Within r2SCAN+SOC, the (100) surface of CaTi2Ga4 [I4/mmm] (3.4 Å film) (remark: doubtful) is found to have a density of electronic states g(E) within roughly 0.2 eV on either side of the Fermi level of 1.050 states/eV per atom.